Within PBEsol+DMFT at 600 K with a fixed double counting, ZnTi4N2 (space group Cmcm, no. 63) is found to have a share of the density of states projected onto magnetic ions at the poorer gap edge in dynamical mean-field theory (0 if there is no gap or a wide band sets it) of 0.00 %.
Within DD-r2SCANH, η-AlF3 is found to have a lowest direct band-to-band transition energy minus band gap in DD-r2SCANH of 0.43 eV.
Ta7B2 (space group Pmc2_1, no. 26) was studied in DFT (r2SCAN), where its net spin moment equals 0.00 μ_B/atom.
Within DFT (r2SCAN), the Ta3O (01-12) surface (space group R-3c, no. 167) is found to have a WF of 3.97 eV.
IrCoFe2ScY (space group Cm, no. 8) (compare: mixture) was studied in RPBE against the same mixture relaxed again, where its RPBE formation energy with respect to the mixture of competing phases equals 24 meV per atom.
ScAuMgSiS4 (space group R-3, no. 148) was studied in r2SCAN+rVV10, where its formation energy from the elements equals -1.17 eV per atom.
ZrLa3S5 (space group Amm2, no. 38) (spin polarisation off) was studied in r2SCAN+rVV10, where its formation energy from the elements equals -2.33 eV per atom.
Within DFT (r2SCAN), the NaBH4 (1 1 0) surface (space group P4_2/nmc, no. 137) is found to have an ionization potential of 7.35 eV.